Computed values

Compound	System	Theory	Remark	Barrier height ΔE‡ referenced to the adsorbed reactant state [eV]	Energy of the transition state with respect to the infinitely separated reactants [eV]	Backward activation energy from the adsorbed product complex [eV]
α-cristobalite SiO2(101) with 4.9 single silanols per nm²	reaction O-SiHMe(OEt)* + H2O → O-SiHMe(OH)* + EtOH (co-reactant's ligand exchange; following O-H* + SiHMe(OEt)2 → O-SiHMe(OEt)* + EtOH; the grafted Si is bonded to one O of the surface), 1.63 nm² cell	HSE06-D3(BJ)//r2SCAN+rVV10 with a CCSD(T) cluster correction	r2SCAN+rVV10 missed its lab check on barriers; a higher saddle may lie on the way	1.42	0.67	1.40